DFT results

Q: What does ωB97X-D3(BJ) give for the gas-phase reaction CH3CH2SH + SiCl(OSiH3)3 → HCl + Si(OSiH3)3(SCH2CH3) (second reactant: a molecular model of a chloride; surface modeled: silica)?
A: The H–S bond distance (reacting bond, first reactant) is 1.34 Å, the Mayer bond order of the reacting H-S bond in the first reactant is 0.97, the second reactant's reacting Si–Cl bond length is 2.06 Å, the MBO(Si–Cl) for the reacting bond in the second reactant is 1.12 and the Hirshfeld partial charge on Si at the reaction site of the second reactant is 0.57 e.

Task: estimate the ωB97X-D3(BJ) result for the activated complex in the gas-phase reaction between CH3CH2SH and cyclic OSiH2OSiH2OSiH2OSiH2 yielding CH3CH2SSiH2OSiH2OSiH2OSiH2OH (singlet path; second reactant: a molecular model of a siloxane ring of four Si; surface modeled: silica).
Answer: breaking H–S bond length 1.79 Å, H-S Mayer bond order (breaking bond) 0.42, breaking Si–O bond length 1.80 Å, Si-O Mayer bond order (breaking bond) 0.73, incipient H–O bond distance 1.10 Å and Mayer bond order (MBO) of the H–O bond being formed 0.56

Q: What does ωB97X-D3(BJ) give for the product complex that precedes separation into HF and Si(OSiH3)3(SCH2CH3) in the vapor-phase CH3CH2SH + SiF(OSiH3)3 reaction (singlet; second reactant: a molecular model of a fluoride; surface modeled: silica)?
A: The hydrogen–sulfur distance for the bond that the reaction cleaves is 2.10 Å, the H-S Mayer bond order (bond broken by the reaction) is 0.15, the silicon–fluorine distance for the bond that the reaction cleaves is 3.31 Å, the Si-F Mayer bond order (bond broken by the reaction) is 0.06, the hydrogen–fluorine distance for the bond that the reaction forms is 0.96 Å and the hydrogen-fluorine bond order from Mayer analysis for the bond that the reaction forms is 0.86.

Q: What does ωB97X-D3(BJ) give for the gas-phase reaction CH3CH2SH + cyclo[OSiH2OSiH2OSiH2OSiH2] → CH3CH2SSiH2OSiH2OSiH2OSiH2OH (second reactant: a molecular model of a siloxane ring of four Si; surface modeled: silica)?
A: The r_H–S (broken bond, product geometry) is 2.39 Å, the Mayer bond order of the broken H-S bond in the product is 0.10, the product H-O bond length (bond formed by the reaction) is 0.97 Å, the H–O Mayer bond order in the product (new bond) is 0.89, the product Si-S bond length (bond formed by the reaction) is 2.12 Å and the Si–S Mayer bond order in the product (new bond) is 1.12.

Task: estimate the ωB97X-D3(BJ) result for the gas-phase reaction CH3CH2SH + Si(O)(OSiH3)2 → Si(OH)(OSiH3)2(SCH2CH3) (second reactant: a molecular model of a silanone, which is an Si=O; surface modeled: silica).
Answer: r_H–S (broken bond, product geometry) 3.15 Å, Mayer bond order of the broken H-S bond in the product 0.00, product H-O bond length (bond formed by the reaction) 0.96 Å, H–O Mayer bond order in the product (new bond) 0.92, product Si-S bond length (bond formed by the reaction) 2.11 Å and Si–S Mayer bond order in the product (new bond) 1.17